Calculated properties

* dissociative electron capture by gaseous MnOBr$_{2}$ to give MnBr$_{2}$ + O⁻: PBE0-D3(BJ)//ωB97X-D3(BJ) (remark: not checked against measurements) thermodynamic energy threshold E$_{thr}$ at 0 K 0.92 eV